First-principles data

Within DFT (r2SCAN), the (110) facet of Ni2Ge3O8 (C2/m) (14.6 Å film) is found to have a calculated electronic band gap of 1.76 eV.

Within hybrid DFT (HSE06), a Cu atom occupying a W lattice site in beta-WP2 (1 in 12) is found to have a DOS near E_F (about ±0.4 eV) of 0.121 states/eV per atom.

La8Ag2Al (C2/m) was studied in DFT-PBEsol, where its enthalpy of formation equals -0.14 eV per atom.

Within LAK, AuCuIn (I4mm) is found to have a DOS near E_F (about ±0.4 eV) of 0.277 states/eV per atom.

A neutral O vacancy (7-fold site) in K2PdO2 (Cmc21) (30-atom cell) was studied in hybrid DFT (HSE06), where its calculated largest spacing between adjacent energy levels near the Fermi level equals 2.291 eV and its calculated electronic gap between occupied and empty levels equals 2.291 eV.

A W atom occupying a La lattice site in La2Cu2O5 (Pbam) (1 in 8) was studied in r²SCAN+SOC (remark: doubtful: it includes the strain energy of another functional's geometry), where its substitution energy equals 4.02 eV.

The (110) facet of Mn2CoZn (P4mm) (8.0 Å film) was studied in hybrid DFT (HSE06), where its DOS near E_F (about ±0.2 eV) equals 0.257 states/eV per atom, its electron spin polarization in an energy window around E_F equals 0.13 % and its largest single-site spin moment (m_max) equals 4.089 Bohr magnetons.

The (110) facet of V3Mo (Fm-3m) (8.5 Å film) was studied in r²SCAN+SOC, where its workfunction equals 4.73 eV.

Within MACE-MPA-0 (machine-learned potential), the neutral Ir vacancy in NbIrNi4 (F-43m) (24-atom cell, from the pure elements) is found to have a formation energy of 2.54 eV.

A Cd atom occupying an In lattice site (3-fold site) in In2S (R-3m) (1 in 16) was studied in optB88-vdW (remark: doubtful: it includes the strain energy of another functional's geometry), where its substitution energy equals -0.22 eV.

A (100)-cut slab of Ba2As (about 10 Å thick, with Ca for the outermost Ba) was studied in HISS+SOC, where its workfunction equals 1.91 eV.

Within DFT-PBEsol, Li2TlAlSe4 (C2) is found to have an a of 8.389 angstrom, a unit-cell parameter b of 11.34 angstrom, a c-axis lattice parameter of 5.933 angstrom, a mass per unit volume of 4.669 g/cm³, an average nearest-neighbour interatomic distance of 2.466 angstrom and an average distance between Se and its 4 nearest neighbours of 2.535 angstrom.

Pt8AgAu (P2/m) was studied in DFT (r2SCAN), where its v_t (polycrystal) equals 1.648 km/s and its Debye temperature (elastic) equals 222.0 K.

A Cu atom occupying a Zn lattice site in LaAu4ZnAl2 (R-3m) (1 in 4) was studied in DFT-PBEsol, where its substitution energy equals 0.16 eV.

Within DFT (r2SCAN), an Au atom occupying a Mo lattice site (site 2 of 2) in MoN (P63/mmc) (1 in 16) is found to have a DOS near E_F (about ±0.4 eV) of 0.416 states/eV per atom.

Within DFT (r2SCAN), Mn2ZrSe4 (P-1) is found to have a calculated electronic band gap of 0.00 eV.

The neutral Rb vacancy (site 3 of 3) in Rb3BiF6 (R3) (30-atom cell, from the pure elements) was studied in r²SCAN+rVV10, where its formation energy equals 4.89 eV.

Within r²SCAN+SOC, BaMgAu (P31m) is found to have a DOS near E_F (about ±0.4 eV) of 0.650 states/eV per atom.

The (001) facet of MnAu5Cu6 (Immm) (11.8 Å film) was studied in SevenNet-0 (machine-learned potential), where its surface energy γ equals 0.91 J/m².

A Cd atom occupying a Ti lattice site (site 2 of 2) in D024 TiPt3 (P63/mmc) (1 in 8) was studied in PET-OMat-S (machine-learned potential), where its substitution energy equals 2.38 eV.

Within DFT (r2SCAN), Fe13In2Ga (Amm2) is found to have a calculated electronic band gap of 0.00 eV.

The neutral S vacancy (site 1 of 10) in Nb4MoS10 (R3m) (45-atom cell, from the pure elements) was studied in r²SCAN+D3(BJ)-ATM, where its formation energy equals 2.49 eV.

Within SCAN, SnO2 (Pnma) (remark: doubtful: it includes the strain energy of another functional's geometry) is found to have an enthalpy of formation of -1.77 eV per atom. Experiment gives SnO2 (tetragonal, P42/mnm) a formation enthalpy of -577.6 kJ/mol (298.15 K).

The (100) surface of Sr3Cu2Ga7 (C2/m) (4.6 Å film) was studied in optB88-vdW (remark: doubtful: it includes the strain energy of another functional's geometry), where its surface energy γ equals 0.85 J/m².

A neutral Te-on-Cd antisite (site 4 of 5) in Cd5ZnS3Te3 (Cm) (36-atom cell) was studied in DFT (LDA), where its calculated electronic gap between occupied and empty levels equals 0.000 eV.

The (001) surface of NiCu3 (Pmmn) (17.2 Å film) was studied in BEEF-vdW, where its workfunction equals 4.92 eV.

Within DFT (r2SCAN), Ta3Nb3AsP5 (Cm) is found to have an a of 11.96 angstrom, a unit-cell parameter b of 3.351 angstrom and a c-axis lattice parameter of 10.05 angstrom.

The neutral Mg vacancy in MgScPdNi (F-43m) (32-atom cell, from the pure elements) was studied in r²SCAN+rVV10, where its formation energy equals 2.37 eV.

A 2D form of Sn2SSe3 (R-3m) (2 layers) was studied in rev-vdW-DF2, where its electron affinity equals 5.83 eV.

BaSr3In4P4 (I4mm) was studied in DFT (r2SCAN), where its polycrystalline longitudinal sound velocity equals 3.887 km/s, its v_t (polycrystal) equals 2.295 km/s and its Debye temperature (elastic) equals 243.3 K.

Within hybrid DFT (HSE06), the neutral S vacancy in BaHSI (P63mc) (32-atom cell, from the pure elements) is found to have a formation energy of 2.32 eV.

A neutral Ti vacancy (site 2 of 3) in Ti3CuAl8 (Imm2) (24-atom cell) was studied in DFT (r2SCAN), where its DOS near E_F (about ±0.4 eV) equals 0.465 states/eV per atom.